First-principles data

## Cd1 Hg2 Sn1 Te4 (space group I-4), at the lattice parameters of CdHg2ZnTe4
r2SCAN results
average nearest-neighbor distance: 2.767 Å
mean bond length between the Sn site and its 4 nearest neighbours: 2.957 Å

## In3AlO6 (space group P-6m2), +1.6% uniaxial strain along [11-20], other dimensions held
HSE06 results
average nearest-neighbor distance: 2.025 Å
distance from aluminum to the closest atom in its first coordination shell: 1.835 Å
maximum first-shell bond length around aluminum: 1.994 Å

## Ba3 Ge2 S8 Sr1 (space group Pm), at the lattice parameters of Ba3SrGe2Se8
r2SCAN results
average nearest-neighbor distance: 2.499 Å
avg. 1NN shell distance (S site): 2.228 Å

## AlB2-type ScB2 (space group P6/mmm), +3% uniaxial strain along [0001], other dimensions held
PBEsol results
average nearest-neighbor distance: 2.053 Å
distance from scandium to the closest atom in its first coordination shell: 2.548 Å
maximum first-shell bond length around scandium: 2.548 Å

## Se2 Sn1 Ta1 (space group P-6m2), -2.25% [1-100] uniaxial strain, lateral dimensions fixed
r2SCAN results
average nearest-neighbor distance: 2.663 Å
distance from tantalum to the closest atom in its first coordination shell: 2.568 Å
maximum first-shell bond length around tantalum: 2.583 Å

## Cd1 Mg1 O4 Zn2 (space group Cmmm), +0.75% shear, axes [010] and [001]
PBEsol results
average nearest-neighbor distance: 2.134 Å
distance from magnesium to the closest atom in its first coordination shell: 2.092 Å
maximum first-shell bond length around magnesium: 2.092 Å

## InBi (space group P4/nmm), +2.25% shear strain between [100] and [001]
PBEsol results
average nearest-neighbor distance: 3.114 Å
distance from indium to the closest atom in its first coordination shell: 3.114 Å
maximum first-shell bond length around indium: 3.867 Å

## La2AuAl7 (space group P-4m2), on the lattice of Sr2AuAl7
r2SCAN results
average nearest-neighbor distance: 2.785 Å
mean bond length between the La site and its 16 nearest neighbours: 3.472 Å

## Cu1 F1 Sr1 Te1 (space group P4/nmm), +2.4% [100] uniaxial strain, lateral dimensions fixed
r2SCAN results
average nearest-neighbor distance: 2.584 Å
distance from copper to the closest atom in its first coordination shell: 2.661 Å
maximum first-shell bond length around copper: 3.035 Å

## Ba2 Cl6 Sr1 (space group P-62m), +4.5% shear, axes [1-100] and [0001]
r2SCAN results
average nearest-neighbor distance: 3.089 Å
distance from strontium to the closest atom in its first coordination shell: 2.960 Å
maximum first-shell bond length around strontium: 3.271 Å

## As2 In5 P1 Sb2 (space group Imm2), +1.2% shear, axes [100] and [001]
r2SCAN results
average nearest-neighbor distance: 2.649 Å
distance from indium to the closest atom in its first coordination shell: 2.573 Å
maximum first-shell bond length around indium: 2.828 Å

## C1 O2 (space group C2), -3% biaxial (001) strain at constant perpendicular cell length
r2SCAN results
average nearest-neighbor distance: 1.368 Å
distance from oxygen to the closest atom in its first coordination shell: 1.353 Å
maximum first-shell bond length around oxygen: 1.407 Å